[r²SCAN on HSE06 geometries] o-hafnium oxide (space group No. 29), (Al_Hf–Ta_Hf) defect complex, charge +1, spin 1/2, about C1 symmetry, nucleus: Ta with 7 O at 1.93 to 2.26 Å, part of the defect, 4.19 Å from the atom with the most spin (remark: the electron may be partly the host's own): net spin on the atom (in its Voronoi cell) = 0.000 electrons
[HSE06] W-for-Si substitution near the SiO2/Si3N4 interface, 1.2 Å into the amorphous SiO2 from interface 2, at a site bonded to 1 N + 3 O, Fermi level at the VBM of amorphous Si3N4, against bcc W and Si (remark: one site in one model; includes a wider rearrangement of the stack; not converged with the cell's size; a hybrid's energy for a metal is a doubtful reference; not checked against measurements): formation energy (charge -2) = 11.44 eV
[ωB97M-V//r²SCAN+rVV10] bulk La2O3 (space group P-3m1), etch reaction 1/2 La2O3(s) + 3 Hacnac(g) → La(acnac)3(g) + 1.5 H2O(g) (acnac = 4-iminopent-2-en-2-olate) (remark: only r2SCAN+rVV10 has a lab check's verdict): overall reaction energy per atom removed = 0.75 eV
[PBEsol] Ru48Al12N40 in the amorphous state, liquid-quenched (remark: some light atoms bonded to each other; not fully relaxed; a learned potential made the glass): density = 8.00 g/cm³
[LC-ωPBE] Si dangling bond (backed by two Si and one O) near the interface of SiO2 on Si(001) under 1.5% biaxial tension, 0.7 Å into the Si from interface 2, total charge 0, reaction: Si• + H2 → Si-H + H (remark: one path at one site in one model; the same calculation in HSE06 missed its lab check): reaction energy from separated reactants to separated products = 1.06 eV
[rev-vdW-DF2] the reaction HCl* → Cl* + H* on Si-terminated NbSi2(10-12) precovered with 9.1 Cl per nm², 1.53 nm² cell (remark: this method missed its lab check on clean surfaces' barriers; the layer has a lower arrangement that the search missed; the surface itself rearranges; counts from the reactant's rearranged layer; the search may have missed a lower arrangement of the layer; may include a further rebuilding of the surface; the clean surface was searched harder than the layer; the clean surface's value is doubtful): energy of the transition state less that on the clean surface, both relative to the gas = 0.88 eV
[r²SCAN+rVV10] amorphous La2Si2O7, reaction Si-O + H2 → Si-H + H-O of one molecule with one Si-O bond, at one 1.64 Å bond picked for a low product, with the attacked Si bonded to 4 O, and the leaving O to 1 Si and 2 La at angles of 96° and 108° to the bond, at the transition state (remark: a learned potential made the glass; other bonds change too; the highest of 3 saddles; a higher saddle may lie on the way): imaginary wavenumber with the rest of the glass held still = 490 cm-1, distance from the attacked Si to the leaving O = 1.65 Å, distance from the attacked Si to the molecule's attacking H = 2.93 Å, distance from the molecule's attacking H to the transferred H = 1.11 Å, distance from the leaving O to the transferred H = 1.16 Å
[HSE06 on r²SCAN geometries] amorphous In-Zn mixed oxide with a molar In-to-Zn ratio of 2:1, In atom (bonded to 5 O at 2.04 to 2.25 Å), defect-free quenched configuration #8 (remark: such values missed their lab check, which had only other elements; a learned potential made the glass): quadrupole coupling C_Q of ¹¹⁵In = 231 MHz